First-principles data

Calculations on spinel nickel orthogermanate (under 7.5 GPa) with WC yield a largest atomic spin magnetic moment of 1.571 μ_B. When Ni2GeO4 (spinel, Fd-3m) at ambient pressure is measured, the ordered moment is 2.2 μB (for Ni, neutron diffraction).
With DFT-PBEsol, we obtain for Co4Si5 (space group I4/mmm) (on the lattice of Co4Ni5) a density of states within about 0.2 eV of the Fermi energy of 0.392 states/eV per atom.
With DFT-r2SCAN, we obtain for NbNi2Si3 (space group R3m) a ΔE_f of -0.37 eV atom⁻¹.
Calculations on Au5ScS4 (space group P-1) with PET-MAD-S 1.6 (machine-learned potential) yield a Hill-averaged shear modulus G_H of 16.96 GPa, an E_VRH of 46.61 GPa, a Poisson's ratio ν_H in the Hill approximation of 0.374, a longitudinal wave speed c_L in a polycrystal of 3.045 km/s, a transverse wave speed c_T in a polycrystalline solid of 1.365 km/s and a Θ_D (elastic) of 165.8 K.